First-principles data

| Compound | Space group | System | Method | Remark | Result |
|---|---|---|---|---|---|
| Co$_{4}$Hf$_{2}$Si$_{4}$Zr | Immm, #71 | neutral hydrogen interstitial (H$_{i}$), 33-site supercell | vdW-DF-cx | - | density of electronic states g(E) within roughly 0.4 eV on either side of the Fermi level 0.636 states/eV per atom |
| D022 MoNi$_{3}$ | - | neutral molybdenum vacancy (V$_{Mo}$), 36-site supercell | DFT-r2SCAN | - | density of electronic states g(E) within roughly 0.4 eV on either side of the Fermi level 0.756 states/eV per atom |
| SbTeY$_{2}$ | P4/mmm, #123 | arsenic replacing antimony (As$_{Sb}$), 1/8 substitution | DFT-PBEsol | doubtful | density of electronic states g(E) within roughly 0.4 eV on either side of the Fermi level 0.356 states/eV per atom |
| PtTe2 | P-3m1 | B substituting for Pt, 1 in 18 | MS-PBEl | - | density of electronic states g(E) within roughly 0.4 eV on either side of the Fermi level 0.368 states/eV per atom |
| Hf2TiTaN | P4/mmm | neutral Hf-on-Ta antisite, 30-atom cell | DFT-r2SCAN | - | density of electronic states g(E) within roughly 0.4 eV on either side of the Fermi level 0.684 states/eV per atom |
| Hf$_{2}$NbS$_{8}$Zr | P3m1, #156 | bromine replacing sulfur (Br$_{S}$) (site 1 of 8), 1/32 substitution | r2SCAN+D3(BJ) | - | density of electronic states g(E) within roughly 0.4 eV on either side of the Fermi level 0.296 states/eV per atom |
| AsCu$_{3}$Pd$_{4}$ | I4/mmm, #139 | phosphorus replacing arsenic (P$_{As}$), 1/4 substitution | DFT-r2SCAN | - | density of electronic states g(E) within roughly 0.4 eV on either side of the Fermi level 0.396 states/eV per atom |
| Co$_{2}$Cu$_{3}$PdSn$_{2}$ | Fmmm, #69 | - | DFT-PBEsol | - | density of electronic states g(E) within roughly 0.4 eV on either side of the Fermi level 0.775 states/eV per atom; DOS spin polarization near E$_{F}$ -32.01 %; maximum phonon frequency at Γ (simulation cell) 240.4 cm-1; maximum spin magnetic moment on a single atom 0.685 Bohr magnetons; mixing energy relative to Co$_{3}$Cu$_{3}$Sn$_{2}$ and Pd$_{3}$Cu$_{3}$Sn$_{2}$ in the Pmmm structure 15.47 meV per atom |
| Te$_{4}$Ti$_{5}$ | I4/m, #87 | bromine replacing tellurium (Br$_{Te}$), 1/12 substitution | DFT-PBEsol | - | density of electronic states g(E) within roughly 0.4 eV on either side of the Fermi level 0.794 states/eV per atom |
| AuCaGa$_{6}$ | P4/mmm, #123 | cadmium replacing gold (Cd$_{Au}$), 1/4 substitution | DFT (LDA) | - | density of electronic states g(E) within roughly 0.4 eV on either side of the Fermi level 0.288 states/eV per atom |
| BaPdSb$_{2}$ | P2$_{1}$/m, #11 | neutral barium vacancy (V$_{Ba}$), 32-site supercell | optB88-vdW | - | density of electronic states g(E) within roughly 0.4 eV on either side of the Fermi level 0.442 states/eV per atom |
| IrNiSi | F-43m | Zn substituting for Si, 1 in 8 | rev-vdW-DF2 | - | density of electronic states g(E) within roughly 0.4 eV on either side of the Fermi level 0.523 states/eV per atom |
| Ba4Zn3 | R-3m | neutral Zn vacancy (8-fold site), 28-atom cell | HISS | - | density of electronic states g(E) within roughly 0.4 eV on either side of the Fermi level 0.941 states/eV per atom |
| Cr$_{2}$FeGaN | P4/mmm, #123 | neutral gallium antisite on the chromium site (Ga$_{Cr}$), 30-site supercell | DFT-r2SCAN | doubtful: the cell may not be fully relaxed | density of electronic states g(E) within roughly 0.4 eV on either side of the Fermi level 0.675 states/eV per atom; DOS spin polarization near E$_{F}$ -1.85 % |
| NaBaTa2O6 | Cmmm | neutral Ta vacancy, 30-atom cell | DFT-r2SCAN | - | density of electronic states g(E) within roughly 0.4 eV on either side of the Fermi level 0.599 states/eV per atom |
| As$_{2}$MoTa | P$\bar{3}$m1, #164 | titanium replacing molybdenum (Ti$_{Mo}$), 1/9 substitution | r2SCAN+SOC | - | density of electronic states g(E) within roughly 0.4 eV on either side of the Fermi level 0.423 states/eV per atom |